According to vdW-DF-cx, the (0001) face of C40 tantalum disilicide (P6₄22, no. 181) (8.8 Å thin film) (remark: doubtful: it includes the strain energy of another functional's geometry) has a surface energy of 2.75 J/m2. At the r2SCAN meta-GGA level, the (100) surface of Cu3SbSe4 (I-42m) (11.5 Å film) (remark: doubtful: it includes the strain energy of another functional's geometry) shows a surface energy of 0.58 J/m2.